Computed values

Formula & Symmetry & Case & Theory & Remark & Result \\
\hline
orthorhombic SnB2CGe & Ima2, #46 & at 9 GPa & PW91 & doubtful: this method may have relaxed the cell to another structure than the given one & electronic DOS in a window of about ±0.2 eV centered on the Fermi energy 0.263 states/eV per atom \\
cubic BaFeO3 & Pm-3m, #221 & +0.75% shear deformation between [001] and [110] & DFT-LDA & - & electronic DOS in a window of about ±0.2 eV centered on the Fermi energy 0.243 states/eV per atom; spin polarisation of the electronic states near the Fermi level -28.71 %; maximum site-projected spin moment 2.694 μB; E_strained − E_unstrained 0.264 meV per atom; σ_shear 0.971 GPa \\